We ran HSE06 at r2SCAN's lattice on B on Mg's site next to B on Mg's site in MgO (Fm-3m) (charge +2, Ci symmetry, local vibrational mode: the 2nd highest of 8, shared by the defect's B and B) (remark: its lab check passed, but had no case like this) and found that its harmonic wavenumber is 1242 cm⁻¹.
When the reaction O-H* + Nb(NtBu)(NEt2)3 → O-Nb(NtBu)(NEt2)2* + HNEt2 (first ligand exchange) on α-cristobalite SiO2(101) with 4.9 single silanols per nm² (1.63 nm² cell) is calculated with HSE06-D3(BJ)//r2SCAN+rVV10 with a ωB97M-V cluster correction (remark: not checked against measurements), the reactant adsorption energy (negative if bound) is -1.39 eV, the E(separated products) − E(separated reactants) is -1.71 eV, the energy of the adsorbed products relative to the separated reactants, prior to desorption is -2.13 eV and the energy required to desorb the gaseous product is 0.41 eV.